DFT results

formula, symmetry, case, method, result
orthorhombic Li3Sc3Ag3Al2Ga, "Imm2, no. 44", "biaxial ε∥ = -1%, (001) plane", DFT (r2SCAN), longest distance from Ga to its first shell of neighbours 2.808 Å; strain normal to the (001) plane 1.121 %
orthorhombic LiAl3, "Cmmm, no. 65", -, hybrid DFT (HSE06), formation energy -0.06 eV/atom
Ta2Nb, P4/nmm, -, DFT-PBEsol, formation energy 0.00 eV/atom
monoclinic magnesium metastannate (MgSnO3), "P21/m, no. 11", -0.8% uniaxial deformation along [010], hybrid DFT (HSE06), volume 13.0 Å³/atom